Computed values

Calculations on CdS (space group P6₃/mmc) with DFT-LDA (remark: doubtful: it includes the strain energy of another functional's geometry) yield a relative energy vs. the wurtzite polymorph of 123.5 meV/atom.